Simulation summary

According to r2SCAN+D3(BJ), Zn_i (q = 0) in Ca3Zn (Cmcm) (supercell size: 24 atoms) has a DOS within ~0.4 eV of E_F of 0.913 states/eV per atom.
At the HISS level, In7Sn5 (Pmm2) shows a DOS within ~0.4 eV of E_F of 0.406 states/eV per atom.
At the DFT (PBEsol) level, Cd substituting for Zr in Co2ZrSi2 (I4/mmm) (1 in 5) shows a DOS within ~0.4 eV of E_F of 0.550 states/eV per atom.
At the DFT (PBEsol) level, SrCu2O3 (Cmmm) shows a DOS within ~0.4 eV of E_F of 0.304 states/eV per atom.